DFT results

YAu3S3 (space group P63/mmc) was studied in r²SCAN+rVV10, where its atomic volume equals 23.1 Å³ per atom.
Within r2SCAN meta-GGA, BaV3Rh5 (space group Pnma) is found to have an atomic volume of 16.8 Å³ per atom.
Within r2SCAN meta-GGA, Cr2 Ga1 Ge1 (space group Cmcm) is found to have an atomic volume of 15.5 Å³ per atom.
Within r²SCAN+U, As1 Na1 O5 V1 (space group P21/c) is found to have an atomic volume of 11.8 Å³ per atom.
B1 C1 F4 N1 (space group Pnma) was studied in HSE06+D3, where its atomic volume equals 13.2 Å³ per atom.
Within r2SCAN meta-GGA, BaLa2SnTe2 (space group Cmcm) is found to have an atomic volume of 36.5 Å³ per atom.
Within r²SCANh, Li1 Rh1 S2 (space group P3m1) is found to have an atomic volume of 17.0 Å³ per atom.
Cr1 Ir1 Ni2 (space group P3121) was studied in r2SCAN meta-GGA, where its atomic volume equals 12.0 Å³ per atom.
Within r2SCAN meta-GGA, Ag1 F6 Fe1 Rb1 (space group Imma) is found to have an atomic volume of 16.2 Å³ per atom.
Within r2SCAN meta-GGA, Ti5Cu8Ga3 (space group P4/mmm) is found to have an atomic volume of 13.7 Å³ per atom.
Within r²SCAN+rVV10, Ag3 O3 Sb1 (space group Cmc21) is found to have an atomic volume of 15.0 Å³ per atom.
W2O5 (space group Cm) was studied in r²SCAN+U, where its atomic volume equals 20.1 Å³ per atom.